First-principles data

Compound & Space group & System & Functional & Result \\
\hline
ZrRhSi & Pnma, #62 & spin-orbit: if heavy & r2SCAN & Allen-Dynes logarithmic average frequency ω$_{ln}$ (r2SCAN, any SOC correction included) 18.8 meV; London magnetic penetration depth of the defect-free crystal (r2SCAN plus any SOC correction) 81 nm; ξ$_0$ (clean limit, r2SCAN + any SOC correction) 100 nm; r2SCAN pairing gap variation over the Fermi surface, with spin-orbit correction if any 39 %; λ⟨ω²⟩ 302 meV² \\
Sc$_2$TiN$_3$ & P-3m1, #164 & spin-orbit: if heavy & r2SCAN & Allen-Dynes logarithmic average frequency ω$_{ln}$ (r2SCAN, any SOC correction included) 40.0 meV; London magnetic penetration depth of the defect-free crystal (r2SCAN plus any SOC correction) 53 nm; ξ$_0$ (clean limit, r2SCAN + any SOC correction) 1668 nm; r2SCAN λ⟨ω²⟩ with spin-orbit correction where applied 822 meV²; B$_c$(0 K) 3 mT \\
Sc$_3$AsS$_2$ & P-3m1, #164 & spin-orbit: if heavy & r2SCAN & Allen-Dynes logarithmic average frequency ω$_{ln}$ (r2SCAN, any SOC correction included) 20.2 meV; London magnetic penetration depth of the defect-free crystal (r2SCAN plus any SOC correction) 48 nm; coherence length ξ of the defect-free superconductor 392 nm; r2SCAN pairing gap variation over the Fermi surface, with spin-orbit correction if any 67 %; r2SCAN λ⟨ω²⟩ with spin-orbit correction where applied 259 meV² \\
diniobium carbide & Pbcn, #60 & spin-orbit: if heavy & r2SCAN & Allen-Dynes logarithmic average frequency ω$_{ln}$ (r2SCAN, any SOC correction included) 24.2 meV; London magnetic penetration depth of the defect-free crystal (r2SCAN plus any SOC correction) 85 nm; ξ$_0$ (clean limit, r2SCAN + any SOC correction) 2961 nm; r2SCAN λ⟨ω²⟩ with spin-orbit correction where applied 432 meV² \\